Calculated properties

At the RPBE level, the (0001) surface of Sn5As6 in R3m shows a *COOH adsorption energy ΔE from RPBE of 0.70 eV.